Relaxed structures from a DFT study of these cases:
- Mn in place of one Ti atom 0.2 Å below the TiN(100) surface
- Mn in place of one Ti atom 2.2 Å below the TiN(100) surface
- Mn in place of one Ti atom 4.2 Å below the TiN(100) surface

They can include metastable forms, forms that only their symmetry keeps from distorting, and reference structures, such as a clean host or a free molecule. Many lattices were held, and may come from another functional. Learned potentials proposed many of the starting structures, and made any amorphous part.

A slab (1 Mn, 48 N and 47 Ti atoms, net moment 3.8 μB), relaxed in rev-vdW-DF2 with the first 32 atoms held:
96
Lattice="8.4645 0 0 0 8.4645 0 0 0 24.1" pbc="T T F"
N 0 0 5.5
Ti 2.116 0 5.5
N 4.232 0 5.5
Ti 6.348 0 5.5
Ti 0 2.116 5.5
N 2.116 2.116 5.5
Ti 4.232 2.116 5.5
N 6.348 2.116 5.5
N 0 4.232 5.5
Ti 2.116 4.232 5.5
N 4.232 4.232 5.5
Ti 6.348 4.232 5.5
Ti 0 6.348 5.5
N 2.116 6.348 5.5
Ti 4.232 6.348 5.5
N 6.348 6.348 5.5
Ti 0 0 7.616
N 2.116 0 7.616
Ti 4.232 0 7.616
N 6.348 0 7.616
N 0 2.116 7.616
Ti 2.116 2.116 7.616
N 4.232 2.116 7.616
Ti 6.348 2.116 7.616
Ti 0 4.232 7.616
N 2.116 4.232 7.616
Ti 4.232 4.232 7.616
N 6.348 4.232 7.616
N 0 6.348 7.616
Ti 2.116 6.348 7.616
N 4.232 6.348 7.616
Ti 6.348 6.348 7.616
N 0 0 9.739
Ti 2.116 0 9.721
N 4.232 0 9.739
Ti 6.348 0.003 9.727
Ti 0 2.116 9.721
N 2.116 2.116 9.739
Ti 4.232 2.116 9.721
N 6.348 2.116 9.736
N 0 4.232 9.739
Ti 2.116 4.232 9.721
N 4.232 4.232 9.739
Ti 6.348 4.229 9.727
Ti 0.003 6.348 9.727
N 2.116 6.348 9.736
Ti 4.229 6.348 9.727
N 6.348 6.348 9.712
N 4.234 2.116 11.816
N 8.463 2.116 11.816
N 2.116 4.234 11.816
N 6.348 4.235 11.816
N 4.235 6.348 11.816
Ti 6.348 6.348 11.804
N 8.462 6.348 11.816
N 2.116 8.463 11.816
N 6.348 8.462 11.816
Ti 0.002 0.002 11.869
Ti 4.23 0.002 11.869
Ti 2.116 2.116 11.877
Ti 6.348 2.116 11.864
Ti 0.002 4.23 11.869
Ti 4.23 4.23 11.869
Ti 2.116 6.348 11.864
Ti 4.234 2.116 13.92
Ti 8.462 2.116 13.92
Ti 2.116 4.234 13.92
Ti 6.348 4.277 13.913
Ti 4.277 6.348 13.913
N 6.348 6.348 13.925
Ti 8.42 6.348 13.913
Ti 6.348 8.42 13.913
Ti 2.116 8.462 13.92
N 2.116 2.116 13.972
N 6.348 2.116 13.974
N 4.234 4.234 13.972
N 8.463 4.234 13.972
N 2.116 6.348 13.975
N 4.234 8.463 13.972
N 8.463 8.463 13.972
Ti 2.116 2.116 15.942
Ti 6.348 2.116 15.943
Ti 4.24 4.24 15.943
Ti 8.457 4.24 15.943
Ti 2.116 6.348 15.943
Ti 4.24 8.457 15.943
Ti 8.457 8.457 15.943
N 6.348 0.008 16.092
N 4.242 2.116 16.113
N 8.455 2.116 16.113
N 2.116 4.242 16.113
N 6.348 4.224 16.092
N 0.008 6.348 16.092
N 4.224 6.348 16.092
Mn 6.348 6.348 16.067
N 2.116 8.455 16.113

A slab (1 Mn, 48 N and 47 Ti atoms, net moment 3.4 μB), relaxed in rev-vdW-DF2 with the first 32 atoms held:
96
Lattice="8.4645 0 0 0 8.4645 0 0 0 24.1" pbc="T T F"
N 0 0 5.5
Ti 2.116 0 5.5
N 4.232 0 5.5
Ti 6.348 0 5.5
Ti 0 2.116 5.5
N 2.116 2.116 5.5
Ti 4.232 2.116 5.5
N 6.348 2.116 5.5
N 0 4.232 5.5
Ti 2.116 4.232 5.5
N 4.232 4.232 5.5
Ti 6.348 4.232 5.5
Ti 0 6.348 5.5
N 2.116 6.348 5.5
Ti 4.232 6.348 5.5
N 6.348 6.348 5.5
Ti 0 0 7.616
N 2.116 0 7.616
Ti 4.232 0 7.616
N 6.348 0 7.616
N 0 2.116 7.616
Ti 2.116 2.116 7.616
N 4.232 2.116 7.616
Ti 6.348 2.116 7.616
Ti 0 4.232 7.616
N 2.116 4.232 7.616
Ti 4.232 4.232 7.616
N 6.348 4.232 7.616
N 0 6.348 7.616
Ti 2.116 6.348 7.616
N 4.232 6.348 7.616
Ti 6.348 6.348 7.616
N 0 0.001 9.737
Ti 2.117 0.001 9.721
N 4.232 0.004 9.736
Ti 6.348 0.001 9.721
Ti 0 2.116 9.732
N 2.12 2.116 9.736
Ti 4.232 2.116 9.699
N 6.344 2.116 9.736
N 0 4.231 9.737
Ti 2.117 4.232 9.722
N 4.232 4.228 9.736
Ti 6.348 4.232 9.721
Ti 0 6.348 9.728
N 2.118 6.348 9.737
Ti 4.232 6.348 9.732
N 6.347 6.348 9.737
N 2.117 0 11.811
N 6.348 0 11.811
N 0 2.116 11.814
N 4.232 2.116 11.813
N 2.117 4.232 11.812
N 6.348 4.232 11.812
N 0 6.348 11.813
N 4.232 6.348 11.814
Ti 0 0.011 11.867
Ti 4.232 0.01 11.865
Ti 2.126 2.116 11.865
Ti 6.339 2.116 11.865
Ti 0 4.221 11.867
Ti 4.232 4.223 11.866
Ti 2.128 6.348 11.867
Ti 6.337 6.348 11.867
Ti 0 2.116 13.896
Mn 4.232 2.116 13.904
Ti 2.111 4.237 13.91
Ti 6.354 4.237 13.91
Ti 0 6.348 13.909
Ti 4.232 6.348 13.896
Ti 2.111 8.459 13.91
Ti 6.354 8.459 13.91
N 0 0.005 13.966
N 2.112 2.116 13.975
N 6.353 2.116 13.975
N 0 4.227 13.966
N 4.232 4.237 13.975
N 2.121 6.348 13.966
N 6.343 6.348 13.966
N 4.232 8.46 13.975
Ti 0 0.014 15.937
Ti 4.232 0.022 15.928
Ti 2.138 2.116 15.929
Ti 6.327 2.116 15.928
Ti 0 4.219 15.937
Ti 4.232 4.211 15.929
Ti 2.13 6.348 15.937
Ti 6.335 6.348 15.937
N 2.117 0 16.094
N 6.348 0 16.094
N 0 2.116 16.106
N 2.117 4.232 16.094
N 6.348 4.232 16.095
N 0 6.348 16.106
N 4.232 6.348 16.106
N 4.232 2.116 16.168

A slab (1 Mn, 48 N and 47 Ti atoms, net moment 3.4 μB), relaxed in rev-vdW-DF2 with the first 32 atoms held:
96
Lattice="8.4645 0 0 0 8.4645 0 0 0 24.1" pbc="T T F"
N 0 0 5.5
Ti 2.116 0 5.5
N 4.232 0 5.5
Ti 6.348 0 5.5
Ti 0 2.116 5.5
N 2.116 2.116 5.5
Ti 4.232 2.116 5.5
N 6.348 2.116 5.5
N 0 4.232 5.5
Ti 2.116 4.232 5.5
N 4.232 4.232 5.5
Ti 6.348 4.232 5.5
Ti 0 6.348 5.5
N 2.116 6.348 5.5
Ti 4.232 6.348 5.5
N 6.348 6.348 5.5
Ti 0 0 7.616
N 2.116 0 7.616
Ti 4.232 0 7.616
N 6.348 0 7.616
N 0 2.116 7.616
Ti 2.116 2.116 7.616
N 4.232 2.116 7.616
Ti 6.348 2.116 7.616
Ti 0 4.232 7.616
N 2.116 4.232 7.616
Ti 4.232 4.232 7.616
N 6.348 4.232 7.616
N 0 6.348 7.616
Ti 2.116 6.348 7.616
N 4.232 6.348 7.616
Ti 6.348 6.348 7.616
N 0 0 9.738
N 4.232 0 9.738
Ti 0.003 2.116 9.722
N 2.116 2.116 9.738
Ti 4.23 2.116 9.722
N 6.349 2.116 9.737
N 0 4.232 9.738
Ti 2.116 4.236 9.731
N 4.232 4.232 9.738
Ti 6.348 4.235 9.722
Ti 0.004 6.348 9.731
N 2.116 6.349 9.707
Ti 4.229 6.349 9.731
N 6.348 6.348 9.738
Ti 2.116 8.461 9.731
Ti 6.348 8.462 9.722
N 0.004 2.116 11.811
N 4.228 2.116 11.811
N 2.116 4.234 11.818
N 6.348 4.236 11.811
N 0.002 6.348 11.818
Mn 2.116 6.348 11.804
N 4.23 6.349 11.818
N 2.116 8.462 11.818
N 6.349 8.461 11.811
Ti 2.116 2.116 11.866
Ti 6.348 2.116 11.866
Ti 0.008 4.24 11.862
Ti 4.224 4.24 11.862
Ti 6.348 6.348 11.866
Ti 0.008 8.456 11.862
Ti 4.224 8.457 11.862
Ti 2.116 0.01 13.905
Ti 0.014 2.116 13.906
Ti 4.219 2.116 13.906
Ti 2.116 4.222 13.905
Ti 6.348 4.246 13.906
Ti 4.242 6.348 13.905
Ti 8.455 6.348 13.905
Ti 6.349 8.451 13.906
N 2.116 2.116 13.957
N 6.348 2.116 13.968
N 0.001 4.233 13.966
N 4.231 4.233 13.966
N 2.116 6.348 14.02
N 6.348 6.348 13.957
N 0.001 8.463 13.966
N 4.231 8.463 13.966
Ti 2.116 2.116 15.936
Ti 6.348 2.116 15.935
Ti 0.002 4.234 15.939
Ti 4.23 4.234 15.939
Ti 6.348 6.348 15.936
Ti 0.002 8.463 15.939
Ti 4.23 8.463 15.939
Ti 2.116 6.348 15.982
N 0.001 2.116 16.106
N 4.231 2.116 16.106
N 2.116 4.239 16.108
N 6.348 4.233 16.106
N 0.007 6.348 16.108
N 4.225 6.348 16.108
N 2.116 8.457 16.108
N 6.348 8.464 16.106
